First-principles data

spinel In₂CaS₄ was studied in DFT-r2SCAN, where its energy of formation equals -1.19 eV per atom.

Zn₃EuNaO₅ (R3m, No. 160) was studied in DFT-r2SCAN, where its energy of formation equals -1.96 eV per atom.

Zn₂ThLiSi₂ (P3̄m1, No. 164) was studied in DFT-PBE, where its energy of formation equals -0.41 eV per atom.

Within DFT-r2SCAN, Tc2CoBe3 (P63/mmc) is found to have a net moment of 0.00 μB per atom.